DFT results

1. tetragonal KCuC2 (P42/mmc): HSE06 electron effective mass 0.44 m0
2. Cs2LaReN4 (I-4): AM05 electron effective mass 0.58 m0
3. monoclinic ordered SrAgBiSe1.5S1.5 (Pm), 1/1 superlattice: LDA electron effective mass 0.26 m0
4. monoclinic CdHgMg4S2Te3Se (Cm), 1/1 superlattice: optB88-vdW electron effective mass 0.12 m0
5. tetragonal Ba4CuAuAs2 (P4/mmm), 1/1 superlattice: GGA-PBEsol (remark: doubtful: the gap is so narrow that the bands may be inverted) electron effective mass 0.12 m0
6. trigonal MgYCuP2 (P3m1): r²SCAN electron effective mass 0.46 m0
7. tetragonal ZnSe (zinc monoselenide) (P42/mnm): r²SCAN electron effective mass 0.14 m0; vs lab value: ZnSe (cubic, F-43m): electron mass 0.16 m_e
8. trigonal SnZnTeSe (P3m1): rev-vdW-DF2 electron effective mass 0.47 m0
9. triclinic ordered MgSnSb0.5P0.5As (P1), 2/2 superlattice: r²SCAN electron effective mass 0.10 m0
10. orthorhombic MgSiAsP (I212121), 1/1 superlattice: GGA-PBEsol electron effective mass 0.34 m0
11. tetragonal barium dioxide (I4/mmm): BEEF-vdW electron effective mass 0.61 m0
12. fergusonite YNbO4 (C2/c): GGA-PBEsol (remark: doubtful) electron effective mass 1.33 m0